Simulation summary

Hf3ZrN4 in Pmmm / r2SCAN / ΔHf: -1.99 eV per atom
rhombohedral Hg4ZnS5 in R3m, rhombohedral / MACE-MPA-0 (machine-learned potential) / ΔHf: -0.25 eV per atom
trigonal Na2BaMgN2O8 in P-3, trigonal / MACE-MPA-0+D3(BJ) (machine-learned potential) / ΔHf: -1.42 eV per atom
rhombohedral Au4Zn3Cd in R-3m, rhombohedral / AM05 / ΔHf: -0.11 eV per atom